Calculated properties

1. Cu3Ir in P4/nmm, #129: PBEsol formation energy per atom 0.04 eV/atom
2. Mn2MgCl6 in C2/m, #12: LDA (remark: not the ground state; doubtful: it includes the strain energy of another functional's geometry) formation energy per atom -1.49 eV/atom
3. Rh2Sr3BaH10 in Pmm2, #25: HSE06 formation energy per atom -0.67 eV/atom
4. LaPd5Ag2 in I4/mmm: r2SCAN formation energy per atom -0.45 eV/atom
5. MgCa5TeS5 in Cm, #8: SevenNet-l3i5 (machine-learned potential) formation energy per atom -1.89 eV/atom
6. ZnSrLiF6 in P312, #149: PET-MAD-S 1.6 (machine-learned potential) formation energy per atom -2.97 eV/atom
7. ZnInSiN3 in Cc: LDA formation energy per atom -0.95 eV/atom
8. Hg2Zn2MgSe2Te3 in P1, #1: PET-MAD-S 1.6+D3(BJ) (machine-learned potential) formation energy per atom -0.56 eV/atom
9. Li2KAsBr6 in R-3, #148: PBEsol+D3 (remark: doubtful: it includes the strain energy of another functional's geometry) formation energy per atom -1.45 eV/atom
10. Sn4PbS5 in I4, #79: r2SCAN formation energy per atom -0.47 eV/atom
11. Zn3Hg2Mg2S7 in Cm, #8: MACE-MPA-0 (machine-learned potential) formation energy per atom -0.78 eV/atom
12. NbZr3N3 in Cmcm, #63: PET-OMat-S (machine-learned potential) formation energy per atom -1.47 eV/atom